substrate-free Hf$_{0.5}$Zr$_{0.5}$O$_{2}$ film 6 cation layers thick, cut parallel to the (001) plane of the antipolar Pbca crystal, indexed on a 10.0 × 5.2 × 5.1 Å cell, Hf and Zr in alternate planes, in-plane lattice relaxed, with areas as cut, bare / r2SCAN on r2SCAN+rVV10 geometries (remark: not checked against measurements) / specific surface energy (mean of both faces) 1.88 J/m2 / energy difference E − E$_{m}$ (m: bulk monoclinic P21/c phase) 555.1 meV per cation / parent-crystal ΔE vs. bulk monoclinic (P21/c) 41.3 meV per cation / magnitude of the vacuum-level step across the film 0.00 eV